First-principles data

formula  symmetry  case  method  result
Ta$_{3}$Cr$_{3}$Ga$_{2}$  Pmm2, #25  -  PET-OMat-S (machine-learned potential)  shear modulus (Hill average) 83.17 GPa; Young's modulus (Hill average) 215.2 GPa
ordered Sn$_{0.25}$Si$_{0.75}$O$_{2}$  Immm, #71  (010) in-plane biaxial strain of +1.5%  GGA-PBE  energy relative to the unstrained cell 7.344 meV/atom; mean in-plane stress, positive in tension 8.349 GPa